DFT results

oxidative-addition intermediate for PtCl₂(CO)(g) + GeH₄(g) → PtH(GeH₃)Cl₂(CO)(g), 2S+1 = 1, both reactant-side and product-side bonds present | ωB97X-D3(BJ) | d(Ge–H) for the bond broken by the reaction: 1.72 Å | Ge-H Mayer bond order (bond broken by the reaction): 0.45 | d(Pt–Ge) for the bond formed by the reaction: 2.59 Å | Mayer bond order of the Pt–Ge bond formed in the reaction: 0.45 | d(Pt–H) for the bond formed by the reaction: 1.66 Å | Mayer bond order of the Pt–H bond formed in the reaction: 0.45
aminated monoclinic HfO2(001), with 3.8 bridging NH2 and 3.8 bridging OH per nm², O atom (in HO2; bonded to H and O; donating an H bond to O) of reacted O3 (split into HO2 (with H from the slab, on Hf) and H2NO (with NH2 from the slab, with no bond to the surface)), coverage 0.95 per nm² | HSE06 ΔSCF on r²SCAN+rVV10 geometries (remark: not checked against measurements; the surface is metastable, as it has a lower form; other products may be lower; less sure, as electrons probably drifted into a level that the hole pulls down) | core-level O 1s binding-energy shift relative to O bonded to 2 O in gaseous O₃: -10.25 eV
amorphous In-Zn mixed oxide with a molar In-to-Zn ratio of 2:1, O atom (bonded to 3 In and 1 Zn; 2.95 Å from the defect) at an O vacancy with one H 2.7 Å away (charge -1; as H on metal; the missing O was bonded to 3 In and 1 Zn; the metals nearest to the vacant site are In at 1.5 Å, In at 2.1 Å, Zn at 2.2 Å, In at 2.4 Å and In at 3.7 Å) | r2SCAN (remark: not checked against measurements; a learned potential made the glass; it may ionize in a larger cell; metals trap two of the electrons, and in HSE06 such forms are almost never as stable as charge +1; without the cell's charged background, about 0.2 eV higher per unit of positive charge; with the core hole its sign may differ) | ΔEB(O 1s, initial state) with respect to the pristine-film O average: -0.13 eV | defect-induced initial-state shift in the O 1s binding energy of the same atom: -0.10 eV
hydroxylated α-Al₂O₃(0001) slab carrying 15.3 bridging OH groups per square nanometer of surface, C atom (bonded to 3 H and Al; C-Al 2.03 Å) of intact adsorbed Al2Me6, at a coverage of 0.73/nm² | PBEsol ΔSCF on r²SCAN+rVV10 geometries (remark: not checked against measurements; partly dissociated, with a bond stretched by over 18%) | core-level C 1s binding-energy shift (relative to C bonded to 3 H and Al in gaseous Al2Me6): -1.28 eV
ruthenium (0001) bearing a complete H adlayer in the fcc positions, Cl atom (bonded to Si; one of 2 alike) of intact adsorbed SiCl2, at a coverage of 0.99/nm² | r²SCAN ΔSCF on r²SCAN+rVV10 geometries (remark: not checked against measurements; a bond of the surface opens) | ΔBE(Cl 2p3/2) vs. Cl bonded to Si in SiCl₂(g) (adsorbate-free surface work function Φ added): -2.26 eV | Cl 2p3/2 BE shift, initial-state part (adsorbate-free surface WF added, reference: Cl bonded to Si in gas-phase SiCl₂): -0.22 eV | Cl 2p3/2 BE shift due to final-state effects, referenced to Cl bound to Si in SiCl₂ vapor (WF of the adsorbate-free surface added to the BE): -2.04 eV
La-doped ferroelectric HfO₂ (Pca21, 12.5% cation substitution, 3.12% of O sites vacant for charge compensation) with dopants filling adjacent (001) cation planes one after another, unstrained Hf₂₈La₄O₆₂ supercell | PBEsol (remark: not checked against measurements; the polar phase is strongly distorted) | a-axis lattice constant: 5.242 Å | b-axis lattice parameter: 5.113 Å | c-axis lattice parameter: 5.113 Å
aqueous cleavage of the Ge-Si bond of Ge(OH)2-Si on an edge of a ten-atom cage cut from silicon and capped with H, as on a (100) face, with Si elsewhere (a cluster model of SiGe) by HF, associative alternative to the lowest reaction path identified, at 1 M etchant with 3 more explicit waters | r²SCAN-D4/SMD//B3LYP-D4 (remark: this method missed its lab check; ωB97M-V's barriers for Ge and SiGe are far above those from measured etch rates) | overall free-energy barrier ΔG‡ (25 °C, largest climb from the reactants or any earlier minimum): 122.0 kJ mol⁻¹
clean (11-20) surface of InN, reaction NH3(g) → NH2* + H* (dissociative adsorption; NH2 goes to the In atom and H to the N atom) at two bonded surface atoms (bare In and bare N), in-plane supercell area 1.40 nm² | transition-state theory on HSE06-D3(BJ)//r²SCAN+rVV10 (remark: r2SCAN+rVV10 missed its lab check on barriers) | log10 r (r in s⁻¹ per free site), from the gas phase at 1 Torr and 550 °C: 4.7 | log10 r (r in s⁻¹ per free site), from the gas phase at 1 Torr and 700 °C: 4.4 | log10(k/s⁻¹) from the adsorbed state at 400 °C: 5.1 | log10(k/s⁻¹) from the adsorbed state at 550 °C: 6.6 | log10(k/s⁻¹) from the adsorbed state at 700 °C: 7.7
GaN, vacancy–Si defect pair (Va_Ga–Si_Ga), charge 0, C1 symmetry, local vibrational mode: the 2nd highest of 7, mostly of atoms other than the defect's Si | r2SCAN (remark: the ground state's spin is unsure; may lie within the host's longitudinal optical band) | harmonic vibrational frequency shift on substituting ³⁰Si for the defect's ²⁸Si: -2.0 1/cm | Δω_harm (¹⁴N → ¹⁵N at an N site 1.80 Å from the defect Si): -5.8 1/cm
LaCl₃(10-10) facet, reaction La(dmae)2* + Cl* → La vacancy + LaCl(dmae)2(g) (dmae = 2-dimethylaminoethoxide) at a top La atom (originally bonded to 8 Cl), 1.96 nm² slab cell | HSE06-D3(BJ)//r²SCAN+rVV10 (remark: not checked against measurements) | ΔE_des of the etch product: 5.25 eV
single Si atom adsorbed on clean NiAl(110) | RPBE (remark: not checked against measurements) | adsorption energy referenced to the isolated gas-phase atom (negative if bound): -3.915 eV
reaction of adsorbed Si₂H₆ with adsorbed F to give adsorbed SiH₃SiH₂ and adsorbed HF on Mo(321) pre-covered with 10.8 F atoms per nm², slab cell with a surface area of 1.11 nm² | harmonic transition-state theory on r²SCAN+rVV10//rev-vdW-DF2 (remark: the same calculation in rev-vdW-DF2 missed its lab check on clean surfaces' barriers; an adsorbed state may be short-lived; the barrier may be far too high, as the path may not begin at the reactant's lowest pose) | lg(k_rev/s⁻¹) at 300 °C, site-normalised, unit coverages: -0.6